Computed values

* H-covered Si(001)-2×1, strained by +1.5% in its plane, neutral Sn atom on Si's site, 2.44 nm² cell: r2SCAN+rVV10 mean length of the Sn atom's bonds to the host (in the sixth atomic layer) 2.54 Å, mean length of the Sn atom's bonds to the host (in the ninth atomic layer) 2.54 Å
* adsorbate-free Sb-terminated Si(001) surface with 2×1 periodicity, neutral Sn atom on Si's site, 2.36 nm² cell: r2SCAN+rVV10 (remark: includes a rearrangement of the surface) mean length of the Sn atom's bonds to the host (in the third atomic layer (under a dimer row)) 2.52 Å